TASK predicts that S-decorated O vacancy near the interface of amorphous HfO2 on amorphous SiO2 (a-HfO2 side of interface 1, d = 0.3 Å) (remark: one site in one model; a metastable level in HSE06; the glass itself may hold the carrier; includes a wider rearrangement of the stack; an unsure charge correction; the same calculation in HSE06 missed its lab check) has an E_t − E_v (+3/+2), a-HfO2 of 0.79 eV.

r2SCAN gives H-decorated O vacancy near the interface of amorphous HfO2 on amorphous Al2O3 (a-HfO2 side of interface 1, d = 1.9 Å) (remark: one site in one model; the passivant doesn't stay bonded at the defect; a nearby site is lower; a lower state of another sort isn't counted; includes a wider rearrangement of the stack; the same calculation in HSE06 missed its lab check) an E_t − E_v (+3/+1), a-HfO2 of 2.00 eV.